First-principles data

* MgCr3N4 (Cmmm): DFT (r2SCAN) average volume per atom 8.9 A^3/atom
* CrSnF7 (C222_1): DFT (r2SCAN) largest local moment 2.40 μ_B, magnetic polarization J 0.00 T, min(E_non-FM) − E_FM -16 meV per magnetic atom
* LiBiO2(OH)2 (C2/c): r2SCAN+D4 calculated density 5.55 g/cm3
* CsTi4Ru10Al4As2 (I4/mmm): DFT (r2SCAN) average surface energy γ_avg of the Wulff particle 0.72 J m⁻², Wulff area ratio A_{hkl}/A_total for the dominant form 74 %, flatness of the Wulff polyhedron 5.94, equilibrium crystal shape (ECS) elongation 1, sphericity of the Wulff shape 0.58, formation energy at a particle size of 5 nm -0.557 eV atom⁻¹
* Mo8Si15As (P4mm): DFT (LDA) ΔH_f -0.55 eV atom⁻¹
* Nb3GaSi5 (C2), (110) surface: DFT (r2SCAN) surface energy γ 2.10 J m⁻²
* CaRu2Ge2 (I4/mmm), (001) slab: DFT (r2SCAN) work function 2.51 eV
* MnTa3O6 (P6_322): DFT (r2SCAN) magnetic moment 0.48 μB per atom
* Au2Ti4N3 (P-3m1): DFT-PBEsol ΔH_f -1.42 eV atom⁻¹
* Th3Ir4Si4 (Immm): DFT (r2SCAN) bulk elastic modulus 176 GPa
* LiMoP (Pmmn): DFT (r2SCAN) magnetic moment 0.00 μB per atom
* Sr2Pd2Au15 (R-3m), (10-10) slab: DFT (r2SCAN) surface energy γ 0.98 J m⁻²
* BaCo10As6 (Pnma): DFT (r2SCAN) ΔH_f -0.22 eV atom⁻¹
* Mg15Hf15VRuB64 (P6/mmm): DFT (r2SCAN) (remark: the magnetic order is undecided) magnetic moment 0.01 μB per atom
* Zr14O3N13 (Pm): DFT (r2SCAN) average volume per atom 12.5 A^3/atom
* (As2H4)(H2S)6(As4S4)4 (P-1): r2SCAN+rVV10 calculated density 2.90 g/cm3, ΔE vs. competing phases 29 meV per atom, E_coh per atom 2.99 eV atom⁻¹